First-principles data

formula	system	functional	remark	result
MoO2Cl2* → MoOCl2* + O* step on Si-terminated Mo3Si(110) at a CH3 precoverage of 7.4 nm⁻²	slab area 1.35 × 10⁻¹⁴ cm² per cell	r2SCAN+rVV10//rev-vdW-DF2	the same calculation in rev-vdW-DF2 missed its lab check on clean surfaces' barriers; the surface itself rearranges; the layer rearranges into a higher form than its reference, and a lower one may exist; the layer has a lower arrangement that the search missed; the barrier may be far too high, as the path may not begin at the reactant's lowest pose; the barrier may be far too high, as the top wasn't joined to the reactant; no saddle, as the path falls straight to the products	activation energy along the proposed path, from the adsorbed reactant 0.78 eV
reaction Al(CH3)3* → Al(CH3)2* + CH3* on Al/Ir-terminated IrAl(110) precovered with 2.9 PF3 per nm²	slab area 1.02 × 10⁻¹⁴ cm² per cell	optB88-vdW//rev-vdW-DF2	the same calculation in rev-vdW-DF2 missed its lab check on clean surfaces' barriers; a bond is so stretched that an adsorbate may be little more than its pieces; an adsorbed state may be short-lived; no saddle, as the path falls straight to the products	activation energy along the proposed path, from the adsorbed reactant 0.13 eV
the reaction Al(CH3CH(CH2)CH3)2F* → Al(CH3CH(CH2)CH3)F* + CH3CH(CH2)CH3* on Al-terminated NiAl(100)	-	rev-vdW-DF2	this method missed its lab check; the barrier may be far too high, as the top wasn't joined to the reactant; no saddle, as the path falls straight to the products	activation energy along the proposed path, from the adsorbed reactant 0.26 eV; energy of the highest point on the proposed path relative to the gas-phase reactant -2.14 eV
O2(a) → 2 O(a), HfN(100), Hf/N termination	-	RPBE//rev-vdW-DF2	no saddle was found on the path	activation energy along the proposed path, from the adsorbed reactant 0.00 eV; energy of the highest point on the proposed path relative to the gas-phase reactant -3.60 eV
reaction AlH3(N(CH3)3)* → AlH3* + N(CH3)3* on Al/Co-terminated CoAl(110) precovered with 6.6 Cl per nm²	slab area 0.91 × 10⁻¹⁴ cm² per cell	optB88-vdW//rev-vdW-DF2	the same calculation in rev-vdW-DF2 missed its lab check on clean surfaces' barriers; the layer rearranges into a higher form than its reference, and a lower one may exist; no saddle was found on the path	activation energy along the proposed path, from the adsorbed reactant 1.01 eV
H2* dissociation to 2 H* on Ir(111) pre-covered with 7.8 Cl atoms/nm²	slab area 1.03 × 10⁻¹⁴ cm² per cell	optB88-vdW//rev-vdW-DF2	the same calculation in rev-vdW-DF2 missed its lab check on clean surfaces' barriers; the search may have missed a lower arrangement of the layer; no saddle was found on the path	activation energy along the proposed path, from the adsorbed reactant 0.18 eV; proposed-path E_max relative to infinitely separated product adsorbates 0.35 eV; energy of the highest point on the proposed path relative to the gas-phase reactant 0.03 eV
H loss from Si3H8* to give SiH3SiH2SiH2* and H* on the Si-terminated (10-12) facet of NbSi2 already carrying 9.1 Cl adatoms per nm²	slab area 1.53 × 10⁻¹⁴ cm² per cell	rev-vdW-DF2	this method missed its lab check on clean surfaces' barriers; the surface itself rearranges; an adsorbed state may be short-lived; it may split as it lands; the layer has a lower arrangement that the search missed; the layer rearranges into a higher form than its reference, and a lower one may exist; the search may have missed a lower arrangement of the layer; may include a further rebuilding of the surface; the barrier may be far too high, as the top wasn't joined to the reactant; getting through the layer probably has a higher barrier; no saddle, as the path falls straight to the products; further bonds break past the saddle	activation energy along the proposed path, from the adsorbed reactant 0.67 eV
reaction AlH3(N(CH3)3)* → AlH3* + N(CH3)3* on Mo(110) precovered with 3.6 N(CH3)2 per nm²	slab area 1.12 × 10⁻¹⁴ cm² per cell	rev-vdW-DF2	this method missed its lab check on clean surfaces' barriers; the layer rearranges into a higher form than its reference, and a lower one may exist; it may split as it lands; no saddle, and the path may rise further	activation energy along the proposed path, from the adsorbed reactant 1.63 eV